DFT results

Compound & Symmetry & Case & Theory & Remark & Fermi contact hyperfine parameter a of ¹¹⁵In [MHz] & Anisotropic ¹¹⁵In hyperfine interaction constant b (A∥ = a + 2b) [MHz] \\
\hline
bixbyite In₂O₃ & Ia3̄ & F in an interstitial position complexed with substitutional Ge on the In site, charge +1, spin 1/2, on the In site with 6 O at a mean 2.18 Å, about C1 symmetry, nucleus: In with 6 O at 2.10 to 2.37 Å, 2.37 Å from the atom with the most spin & HSE06 & a lower, rearranged state exists; the isotropic part lacks core polarization & -35.3 & -1.56 \\